compound	space group	case	method	remark	result
the aqueous conversion of [Pd(C2H6NO)(H2O)2]⁺ (square planar, singlet, ligand bound by 1 alcohol O and 1 amine N) to [Pd(C2H7NO)(OH)(H2O)]⁺ (square planar, singlet, ligand bound by 1 alcohol OH and 1 amine N, protonated at coordinated alcohol O)	-	balanced by liquid water; ligand, in any protonation state: ethanolamine	ωB97M-V/SMD//B3LYP-D4 with no outer waters	not checked against measurements	ΔG° at 25 °C 5.6 kJ mol⁻¹
a-In–Ga–Zn–O with cation ratio In:Ga:Zn = 5:1:6	-	O atom (bonded to 3 In; 2.62 Å from the defect) at interstitial H (charge -1; as H on metal; nearest metals In at 1.8 Å, In at 1.9 Å, In at 2.8 Å, Ga at 3.1 Å and In at 3.5 Å)	r2SCAN	such values missed their lab check; a learned potential made the glass; usually not the lowest form at this charge; includes a lasting rearrangement of the glass	¹⁷O C_Q 3.94 MHz; η (EFG) 0.20
MgZn7Se8	F-43m	interstitial Mo, an ordered alloy	DD-RSH-CAM	-	d$_{NN}$(Mo–Se) at q = +3 2.69 angstrom; d$_{NN}$(Mo–Zn) at q = +2 2.65 angstrom; d$_{NN}$(Mo–Zn) at q = +1 2.63 angstrom; d$_{NN}$(Mo–Zn) at q = 0 2.59 angstrom
F atom elimination from ZrF$_4$(CO) upon gas-phase electron capture to leave the ZrF$_3$(CO)⁻ anion	-	-	CCSD(T)//ωB97X-D3(BJ)	not checked against measurements	minimum energy thermochemically required for the reaction at 0 K 5.01 eV
zinc blende indium phosphide	-	complex formed by a substitutional magnesium impurity at the indium site and a substitutional silicon impurity at the indium site, charge 0, atom: P with 1 Si at 2.27 Å, 1 Mg at 2.58 Å and 2 In at 2.60 Å, 2.3 Å from the defect	HSE06 ΔSCF on r2SCAN geometries	such values missed their lab check, which had only other elements; one k-point can split like atoms by about 0.3 eV	P 2p BE shift vs. pristine crystal 0.14 eV
tantalum (Ta)	Im-3m	random distribution of W on the Ta sublattice, concentration of 6.0 per 100 host sites	LDA on PBEsol geometries	-	density of states at the Fermi level 1.1 states/(eV atom)
the gas-phase ion-pair formation e⁻ + Co(CO)2(NO)(NMe3) → Co(CO)(NO)(NMe3)⁻ + CO⁺ + e⁻	-	-	ωB97M-V//ωB97X-D3(BJ)	not checked against measurements; spin-contaminated	minimum energy thermochemically required for the reaction at 0 K 14.86 eV
reaction Ni(CH2CHCH2)(Cp)* → Ni(Cp)* + CH2CHCH2* on Al/Ni-terminated NiAl(110) precovered with 22.4 Ni per nm²	-	0.94 nm² surface supercell	RPBE//rev-vdW-DF2	the surface itself rearranges; may include the slab's own magnetism; the program warned about an electronic state; an adsorbate's ring lies on the surface, and has nearly left its metal; an adsorbed state may be short-lived; the layer rearranges into a higher form than its reference, and a lower one may exist; only an estimate, as no saddle converged	activation barrier relative to the adsorbed reactant 0.42 eV
near-interfacial arsenic vacancy in the Al$_2$O$_3$/In$_{0.5}$Ga$_{0.5}$As(110) system	-	5.0 Å into the In$_{0.5}$Ga$_{0.5}$As from interface 1, the upper (110) face of In$_{0.5}$Ga$_{0.5}$As against Al$_2$O$_3$, site bonded to 2 Ga + 2 In	HSE06	one site in one model; one charge is only metastable; includes a wider rearrangement of the stack; not converged with the cell's size; this method missed its lab check	E$_t$ − E$_v$ (-1/-3), a-Al$_2$O$_3$ 5.04 eV; energy from the -1/-3 transition level up to the amorphous Al$_2$O$_3$ CBM 0.40 eV; (-2/-3) charge transition level above the VBM of In$_{0.5}$Ga$_{0.5}$As 0.88 eV; distance below the In$_{0.5}$Ga$_{0.5}$As CBM of the Fermi level at which charge states -2 and -3 have equal formation energy -0.36 eV; E$_t$ − E$_v$ (-2/-3), a-Al$_2$O$_3$ 4.93 eV; energy from the -2/-3 transition level up to the amorphous Al$_2$O$_3$ CBM 0.51 eV
aqueous cleavage of the Si-C bond of SiF$_3$-C$_2$H$_5$ (a cluster model of a low-k film, as made or after a plasma) by F⁻	-	extra explicit waters: 3, etchant: 1 M, mechanism: associative, path: alternative to the lowest found	ωB97M-V/C-PCM//B3LYP-D4	this method missed its lab check	activation free energy at 25 °C (largest rise from the reactants or any earlier minimum) 141.9 kJ mol⁻¹
amorphous GeSe2	-	one Xe atom	rev-vdW-DF2 on r2SCAN+rVV10 geometries	not checked against measurements; a learned potential made the glass; in some cells counted from a lower form of the glass	solution energy E$_{sol}$ at the lowest-energy site (gas-phase reference, negative = bound, median over 5 simulation cells) -0.19 eV
monoclinic hafnium oxide	P2$_1$/c	complex formed by a substitutional sulfur impurity at the oxygen site and interstitial hydrogen, most stable geometry for each charge state	r2SCAN	not checked against measurements	min eig(P$_{ij}$), elastic dipole tensor, q = +1, E$_F$ − E$_{VBM}$ = 0 (positive for expansion) -1.2 eV; intermediate principal component of the defect elastic dipole in charge state +1, Fermi energy at the valence-band maximum, positive for a defect that expands the host 9.8 eV; maximum principal elastic dipole, charge +1, E$_F$ − E$_{VBM}$ = 0 (positive for expansion) 22.4 eV
Ag at the Σ3 (112)[1-10] symmetric tilt grain boundary in fcc Rh	-	one solute atom per 0.71 nm²	r2SCAN	not checked against measurements	E$_{seg}$^FS (substitutional site in bulk Rh → most stable site on either fracture surface, negative = bound) -1.47 eV
gaseous thionyl chloride (SOCl2)	-	S atom (bonded to O and 2 Cl), isolated molecular species	all-electron r2SCAN ΔSCF on r2SCAN+rVV10 geometries	-	XPS chemical shift of S 2p3/2 vs. S bonded to 2 H in H$_2$S(g) 4.00 eV
AlCpI2 adsorbed on Al/Cu-terminated η2-CuAl(001) (axes b < c < a)	-	-	detailed balance with unit sticking on RPBE//rev-vdW-DF2	the same calculation in rev-vdW-DF2 missed its lab check on binding energies; an adsorbate's ring lies on the surface, and has nearly left its metal	base-10 logarithm of the desorption rate constant in s⁻¹ at 200 °C 8.4; base-10 logarithm of the desorption rate constant in s⁻¹ at 300 °C 10.3; base-10 logarithm of the desorption rate constant in s⁻¹ at 400 °C 11.5
one Br atom on free-standing graphene with a single C vacancy whose 3 rim atoms are replaced by N	-	-	rev-vdW-DF2 on r2SCAN+rVV10 geometries	r2SCAN+rVV10 missed the one such barrier measured; bonds of the sheet break open; partly strain, at r2SCAN+rVV10's lattice constant	transition-state energy for permeation relative to the free atom 4.91 eV; energy at the through-sheet transition state with respect to half a Br$_2$ molecule 6.14 eV; TS energy for passing through the layer relative to the pristine-layer adatom 5.77 eV
diamond(111) surface, 1 ML H (one per top C atom)	-	etch step (*C)2CH2 + H(g) → (*C)CH3 + *C• (H• breaking the C-C back bond; once the site has reacted with 1 H2), surface unit cell of 0.88 nm²	ωB97M-V//r2SCAN+rVV10	not checked against measurements; its electronic state is in doubt	energy of the product relative to the separated reactants -1.18 eV
alpha-gallium nitride	-	complex formed by a substitutional indium impurity at the gallium site and a gallium self-interstitial, charge +3, atom: Ga with 4 N at 1.93 to 2.31 Å and 6 Ga at 2.38 to 2.63 Å, part of the defect	r2SCAN ΔSCF	such values missed their lab check, which had only other elements	Ga 2p BE shift vs. pristine crystal 2.70 eV; initial-state contribution to the Ga 2p core-level shift relative to the perfect crystal 2.99 eV; core-hole screening component of the gallium 2p XPS chemical shift vs. the defect-free crystal -0.29 eV
monoclinic zirconia	P2$_1$/c	substitutional arsenic impurity at the oxygen site, 4-coordinate O site, mean O–Zr bond length 2.21 Å, spin-only moments 1 μB (charge +4) and 0 μB (charge +3)	r2SCAN	it has rearranged away from the named sites; one charge is never the lowest (negative U); such energies were too low in their lab check	vertical emission energy for radiative electron capture at charge state +4 2.38 eV; vertical photoionization energy for electron emission from charge state +3 3.96 eV
amorphous GaZnO_x (Ga/Zn = 5/1)	-	Ga atom (neighbours O at 1.79, 1.83 and 1.83 Å; H at 1.59 Å; nearest metal Ga at 3.08 Å; 1.59 Å from the defect) at an O vacancy with two H 2.7 and 4.2 Å away (charge +2; as one H on metal and a hydroxyl; the missing O was bonded to 3 Ga; the metals nearest to the vacant site are Ga at 2.0 Å, Ga at 2.1 Å, Ga at 2.4 Å, Ga at 2.8 Å and Ga at 3.4 Å)	HSE06 ΔSCF on r2SCAN geometries	not checked against measurements; a learned potential made the glass; without the cell's charged background, about 0.2 eV higher per unit of positive charge	Ga 2p XPS binding energy shift vs. the mean over Ga atoms in the defect-free film 0.11 eV
the aqueous oxidation of the Si-H bond of SiH(NH2)2-H (a cluster model of hydrogen-rich nitride or polysilazane) by peracetic acid	-	3 further explicit waters, etchant at 1 mol/L, multistep oxidation	LC-ωPBE-D3(BJ)/SMD//B3LYP-D4	this method missed its lab check; probably overstates the barrier, as another protonated group would leave first	activation free energy at 25 °C (largest rise from the reactants or any earlier minimum) 75.8 kJ mol⁻¹; common logarithm of the transition-state theory (TST) rate per bond per second in 1 molar etchant at 25 °C -0.5
gaseous W(OMe)2	-	name: dimethoxotungsten	binary-encounter-Bethe (BEB) theory on G0W0 levels//ωB97X-D3(BJ)	not checked against measurements; a ground state's spin is unsure	total electron-impact ionization cross section at 50 eV 16.0 Å²; total electron-impact ionization cross section at 70 eV 16.6 Å²; total electron-impact ionization cross section at 100 eV 16.1 Å²; total electron-impact ionization cross section at 200 eV 12.8 Å²; total electron-impact ionization cross section at 500 eV 7.55 Å²; total electron-impact ionization cross section at 1000 eV 4.59 Å²
regular Si-Si bond with added H and F near the interface of SiO2 on Si(001) (model 3)	-	in the silicon, 1.6 Å away from interface 1	HISS	one site in one model; its depth differs with its charge; not checked against measurements	E$_{pass}$ with H$_2$ and F$_2$ molecules, E$_F$ at midgap of Si, negative means exothermic -3.98 eV; passivation reaction energy (negative if exothermic) from HF (Fermi level at mid-gap of Si) -0.94 eV
reaction Si3H8* → SiH3SiH2* + SiH3* on Ni-terminated δ-Ni2Si(100) (axes b < a < c) precovered with 2.9 CH2CHCH2 per nm²	-	1.05 nm² surface supercell	RPBE//rev-vdW-DF2	the layer rearranges into a higher form than its reference, and a lower one may exist	apparent activation barrier, referenced to the gas-phase reactant 0.42 eV